Computed values

layer of (100)-oriented o-Hf0.5Zr0.5O2 with an amorphous SiO2 underlayer, Zr atom (bonded to 1 H at 2.00 Å and 6 O at 2.05 to 2.21 Å; bonded to the added H; 1.6 Å into the orthorhombic Hf0.5Zr0.5O2 from the interface) at an O vacancy with added H (charge +1; 0.8 Å into the orthorhombic Hf0.5Zr0.5O2 from the interface) in a stack; HSE06 ΔSCF (remark: atoms' shifts narrowly missed their lab check; one small model of the interface; the alloy is an ordered stand-in); Zr 3d core-level shift relative to the same atom in the defect-free structure 0.57 eV